When triclinic Ni9Cr2As in P-1, #2 is calculated with r²SCAN, the Bader volume averaged over Cr sites is 9.8 Å³, the Bader volume averaged over Ni sites is 11.0 Å³ and the Bader volume averaged over As sites is 14.4 Å³.
We ran r²SCAN on Zr4NbN4 in I4/m and found that its average volume per atom is 13.0 Å^3/atom.
When hexagonal Pr2CBr in P6_3/mmc, #194 is calculated with r²SCAN, the Drude plasma frequency is 3.34 eV, the Fermi velocity vF (rms) is 5.16 ×10⁵ m/s, the λ × ρ0 is 23.1 ×10⁻¹⁶ Ω m², the minimum plasma energy ħω_p is 0.48 eV, the maximum plasma frequency is 4.08 eV and the best-axis ρλ is 15.5 ×10⁻¹⁶ Ω m².
When tetragonal Bi2SnLa4 in I-42d, #122 is calculated with r²SCAN+rVV10, the Drude plasma frequency is 1.49 eV, the Fermi velocity vF (rms) is 1.94 ×10⁵ m/s, the λ × ρ0 is 46.4 ×10⁻¹⁶ Ω m², the minimum plasma energy ħω_p is 1.38 eV, the maximum plasma frequency is 1.54 eV and the best-axis ρλ is 43.1 ×10⁻¹⁶ Ω m².
We ran r²SCAN+U on orthorhombic MnSiO3 in Pbcn, #60 and found that its band gap pressure coefficient is -27.6 meV/GPa, its calculated volume deformation potential of the band gap aV is 2.53 eV, its d(log moment)/d(log volume) is 0.05 and its bulk modulus of elasticity is 91.6 GPa. When MnSiO3 (clinopyroxene P21/c) is measured, the bulk modulus is 102 GPa.
We ran r²SCAN+U on monoclinic Mn3Cu3Te2O16 in Cm, #8 and found that its shortest Cu–O bond length is 1.86 Å, its shortest Mn–O bond length is 1.86 Å and its shortest Te–O bond length is 1.87 Å.
We ran r²SCAN+U on rhombohedral MoBe2TlF8 in R-3, #148 and found that its in-plane (ab) electron effective mass is 0.94 m_e and its c-axis electron effective mass is 0.63 m_e.
We ran r²SCAN on cubic Laves phase Al2Ca and found that its second-order elastic constant C11 is 123 GPa, its second-order elastic constant C12 is 29.7 GPa and its second-order elastic constant C44 is 44.6 GPa. When it is measured, the C11 is 97 GPa.
When triclinic C5H13N3O4S in P-1, #2 is calculated with r²SCAN+rVV10, the energy offset between the first and second valence bands is 0.08 eV.
We ran r²SCAN on tetragonal AuRu4Ti5 in P4/mmm, #123 and found that its unscreened free-carrier plasma energy ħω_p is 3.74 eV, its minimum principal-axis bare plasma energy ħω_p,min is 2.68 eV, its ħω of the lowest plasmon is 11.35 eV, its opaque-surface solar absorptance α_sol is 43 %, its luminous transmittance of a 10 nm thick film is 14 % and its spectral width of the hyperbolic regime is 0.00 eV.
We ran r²SCAN on Cs2Pt(IO3)6 in R-3 and found that its occupation n_2p per O atom is 4.9 and its band center ε_2p − E_VBM of occupied O states is -2.51 eV.
We ran r²SCAN on MgZr(SO4)3 in R3c and found that its conduction-band effective mass is 4.70 m_e.
When monoclinic HgAcRbO3 in P2_1/m, #11 is calculated with r²SCAN, the conduction-band effective mass at 2° from the normal to the (001) plane is 0.64 m_e, the me* at 2° from a is 0.90 m_e and the me*[010] is 0.91 m_e.
We ran r²SCAN on tetragonal Ru2VMg in P4/mmm, #123 and found that its maximum ρλ over the transport axes is 16.5 ×10⁻¹⁶ Ω m².
We ran r²SCAN on tetragonal ordered Sc2Mg0.5Zn2.5 in P4/mmm, #123 and found that its density of states at the Fermi level is 0.65 per eV per atom.
When RbBaSiO3(OH) in P21 is calculated with r²SCAN, the occupation n_4p per Rb atom is 6.0, the band center ε_4p − E_VBM of occupied Rb states is -9.25 eV, the occupation n_5p per Ba atom is 5.9, the band center ε_5p − E_VBM of occupied Ba states is -10.58 eV, the occupation n_1s per H atom is 0.4 and the band center ε_1s − E_VBM of occupied H states is -6.76 eV.